Simulation summary

[r2SCAN+U] NiPd3O6 in Immm (remark: the magnetic order is undecided): largest atomic moment = 1.72 μB, magnetisation = 0.11 T, size of the spin polarisation at Fermi level = 75 %, lead of parallel spins over the best other order = -0.3 meV per magnetic atom
[r2SCAN] Heusler Ni2MnSn in Fm-3m: largest atomic moment = 3.84 μB, magnetisation = 0.95 T, size of the spin polarisation at Fermi level = 22 %, lead of parallel spins over the best other order = 74 meV per magnetic atom; vs experiment: saturation magnetisation = 0.754 T (full Heusler, approximate value)